electron-induced ion-pair dissociation of gaseous Co(CO)3 into CO⁺ and Co(CO)2⁻ by B2GP-PLYP-D3(BJ)//ωB97X-D3(BJ) (remark: not checked against measurements; spin-contaminated; a ground state's spin is unsure) -> thermochemical threshold energy at 0 K 14.80 eV
amorphous SiO2 with 2.1 OSiMe3 and 2.1 OH per nm², C atom (in C2H4O2; bonded to 2 O and C, and to C of the surface) of reacted acetic acid (turned into C3H7O2 (with CH3 from the slab, on Si)), areal coverage of 0.69 per square nanometer by PBEsol ΔSCF on r2SCAN+rVV10 geometries (remark: not checked against measurements; one small patch, and a learned potential made the glass; the surface is metastable, as it has a lower form; other products may be lower) -> core-level C 1s binding-energy shift (relative to C bonded to 2 O and C in gaseous AcOH) -2.48 eV
the gas-phase reaction VCl4 + NH3 → VCl3(NH2) + HCl by ωB97M(2)//PBE0-D3(BJ) (remark: not checked against measurements) -> reaction enthalpy at 298 K 31.8 kJ/mol
the reaction SiCl2OC(CH3)(CHC(CH3)(O))* → SiClOC(CH3)(CHC(CH3)(O))* + Cl* on Ni/Si-terminated NiSi(111) by rev-vdW-DF2 (remark: not checked against measurements; the surface itself rearranges) -> reaction energy (each species adsorbed separately) -0.17 eV
amorphous HfO2 surface with an OH density of 6.7 nm⁻², reaction O-H* + Ru(EtCp)2 → O-Ru(EtCp)* + EtCpH (Ru(EtCp)2 = bis(ethylcyclopentadienyl)ruthenium) at a full inhibitor layer of 3-hexyne (bound by hexyne + H* → C6H11*; 2.5 per nm²), surface cell area 1.19 nm², p = 10 Pa by transition-state theory on rev-vdW-DF2//r2SCAN+rVV10 (remark: not checked against measurements; from a constrained structure, not a true saddle; one patch of a glass that a learned potential made; with estimated vibrations) -> log10 of the net rate per site in s⁻¹, ignoring competing reactions (150 °C) -27.0, log10 of the net rate per site in s⁻¹, ignoring competing reactions (250 °C) -22.2, log10 of the net rate per site in s⁻¹, ignoring competing reactions (350 °C) -18.9
silicon (Si) in Fd-3m, #227, substitutional Ga on the Si site at the Lomer dislocation core, Burgers vector 1/2⟨110⟩, line along ⟨110⟩, glide plane (001), core structure: 5/7 ring, one defect per 15.4 Å of line by r²SCAN (remark: the crystal between the cell's cores is strongly sheared) -> distance from Ga to its nearest atom (in the bulk, charge -1) 2.38 Å, Löwdin charge of Ga (in the bulk, charge -1) -0.26 e
InGaZnO4 in the amorphous state, O atom (bonded to 1 In and 2 Ga; 3.10 Å from the defect) at an O vacancy (charge +2; the missing O was bonded to 2 In and 1 Ga; nearest metals Ga at 2.4 Å, In at 2.5 Å, In at 2.5 Å, Ga at 3.0 Å and Zn at 3.1 Å) by LAK on r2SCAN geometries (remark: such values missed their lab check; a learned potential made the glass) -> quadrupole coupling C_Q of ¹⁷O 4.19 MHz
beta-gallium oxide in C2/m, #12, substitutional vanadium impurity at the Ga site, charge +2, on the Ga site with 4 O at 1.84 to 1.87 Å, atom: O with 1 V at 1.73 Å and 2 Ga at 1.93 to 2.12 Å, 1.7 Å from the defect by PBEsol ΔSCF on r2SCAN geometries (remark: such values missed their lab check) -> core-level O 1s binding-energy shift (relative to the same site in the perfect crystal) 1.33 eV, core-level O 1s binding-energy shift (relative to the mean over O's sites in the perfect crystal) 1.44 eV
ruthenium (Ru) in P6_3/mmc, #194, vacancy-trapped hydrogen by RPBE on rescaled r2SCAN geometries (remark: not checked against measurements) -> log10 of the vacancies per host atom needed to trap half of the H (100 °C) -6.4, log10 of the vacancies per host atom needed to trap half of the H (400 °C) -3.7, log10 of the vacancies per host atom needed to trap half of the H (800 °C) -2.5
isolated Al adatom on an unsupported hBN monolayer by HSE06 (remark: such sites, shapes and spins missed their lab check) -> net spin moment (charge +1) 0.0 μB, distance from the Al atom to its nearest neighbour, N (charge +1) 2.56 Å, Bader charge of the Al atom (charge +1) 0.89 e, net spin moment (charge 0) 1 μB, distance from the Al atom to its nearest neighbour, N (charge 0) 2.85 Å, Bader charge of the Al atom (charge 0) 0.08 e
amorphous In2O3, In atom (neighbours O at 2.07, 2.19, 2.25, 2.26 and 2.59 Å; H at 1.84 Å; nearest metal In at 3.23 Å; 1.84 Å from the defect) at an O vacancy holding two H (charge 0; as two H on metals; the missing O was bonded to 4 In; nearest metals In at 2.0 Å, In at 2.1 Å, In at 2.9 Å, In at 3.2 Å and In at 3.6 Å) by LAK on r2SCAN geometries (remark: such values missed their lab check, which had only other elements; a learned potential made the glass; the structure isn't a minimum in HSE06) -> quadrupole coupling C_Q of ¹¹⁵In 330 MHz, field-gradient asymmetry η 0.34
V_O-2H complex in a-InGaZnO with In:Ga:Zn = 5:1:3, per-site values, averaged by DD-PBE0 (remark: a learned potential made the glass; not checked against measurements) -> transition level below conduction band (+2/0) -0.63 eV, transition level below conduction band (+2/0, after any downhill hop at each charge) -0.49 eV